bismuth (#129), 1 GPa; optB88-vdW (remark: doubtful); Fermi-surface average of v$_F$ 12.99 10⁵ m/s
lanthanum aluminum germanide (#187), keeping the LaGaGe lattice; DFT-PBE; Fermi-surface average of v$_F$ 3.650 10⁵ m/s
hcp rhenium (#194), +1.5% isotropic strain within the (0001) plane; DFT-PBEsol (remark: doubtful); Fermi-surface average of v$_F$ 4.677 10⁵ m/s
CoCu2In (P4/mmm); DFT-PBE; Fermi-surface average of v$_F$ 3.369 10⁵ m/s
AuCu3-type LaPd$_3$, -2% isotropic strain within the (001) plane; LDA (VWN); Fermi-surface average of v$_F$ 7.379 10⁵ m/s
4H hexagonal silver, P63/mmc starting geometry; TPSS (remark: doubtful); Fermi-surface average of v$_F$ 13.72 10⁵ m/s
GaBNSb (#25), 6 GPa; SCAN (remark: doubtful); Fermi-surface average of v$_F$ 8.242 10⁵ m/s
tungsten carbide (#225); DFT-r2SCAN (remark: doubtful); Fermi-surface average of v$_F$ 7.757 10⁵ m/s